With rev-vdW-DF2, we obtain for orthorhombic Ag2 Hf1 Se3 (space group Imm2) (remark: without LO-TO splitting) a top zone-centre optical mode of 247 1/cm.